DFT results

Crystal; Symmetry; Case; Theory; Remark; Result
orthorhombic MgCaSTe; Amm2, #38; -; HSE06; doubtful: it includes the strain energy of another functional's geometry; E_f -1.49 eV atom⁻¹
triclinic C₂₀H₁₈F₂N₂O₄; P-1, #2; at 1 gigapascals; PBEsol+D3; -; calculated energy gap 1.17 eV
CoPd5; Cmmm; spins parallel; r²SCAN; -; calculated energy gap 0.00 eV
tetragonal Ta₃W₄; I4/mmm, #139; -; r²SCAN; -; calculated energy gap 0.00 eV
triclinic Sc₂W₂BC₂; P1, #1; -; r²SCAN; -; "D_calc 8.743 g/cm3; mean nearest-neighbour (NN) spacing 2.147 Å; a-axis length 5.756 Å; b lattice parameter 6.379 Å; length of lattice vector c 6.390 Å; ⟨dNN⟩ (W site, 4-fold coordination) 2.107 Å"
δ′-Ti₂N; I4₁/amd, #141; uniaxial strain ∥ [001]: -1.2%; OFR2; -; "DOS near EF (about ±0.2 eV) 0.452 states/eV per atom; strain energy per atom 1.664 meV/atom; σ (uniaxial, tension positive) -3.276 GPa"
triclinic Sr₂BiSbO₂S₃; P-1, #2; P-1 chemical order, 80% hetero-pairs; MACE-MPA-0 (machine-learned potential); -; cell volume per atom 23.0 Å³/atom
RuPt2Al4; C2/m; -; SevenNet-0 (machine-learned potential); without LO-TO splitting; maximum zone-center phonon frequency (no LO-TO splitting) 329 cm-1
trigonal Mn₂FeNi₉; P-3m1, #164; -; LDA; -; calculated energy gap 0.00 eV
cubic TiFeCoIn; F-43m, #216; -; r²SCAN; -; bulk modulus B 187 GPa
triclinic C₁₂H₁₂N₂Te₂; P-1, #2; at 6 gigapascals; LDA; -; CBM effective mass 0.64 m_e
C14H14Cl2N2O4Pt; C2/c; at 6 GPa; r²SCAN+D3(BJ); -; calculated energy gap 2.36 eV
orthorhombic CrRh; Amm2, #38; -; PBEsol; -; "DOS near EF (about ±0.4 eV) 0.961 states/eV per atom; modulus of rigidity (Hill average) 116.4 GPa; Young's modulus E in the Hill approximation 307.1 GPa; Voigt-Reuss-Hill Poisson ratio ν_VRH 0.319; longitudinal wave velocity of the polycrystalline aggregate 6.521 km s⁻¹; polycrystalline shear wave velocity 3.360 km s⁻¹"
MoOBr2; C2/m; at 2 GPa; r²SCAN+rVV10; -; "maximum first-shell bond length around oxygen 1.878 Å; ΔV/V0 -5.078 %"
B2 UAs; -; -; r²SCAN; -; magnetization M 1.49 μ_B/atom
monoclinic NbO₂; C2/m, #12; -; r²SCAN; -; minimum Nb–neighbor distance d_min 1.776 Å